Simulation summary

1. Ge(100)-(2×1), with one H on each dimer atom, AsH3 adsorbed, 1.28 nm² cell: r²SCAN+rVV10 shortest distance from the molecule's As to the surface's H 2.96 Å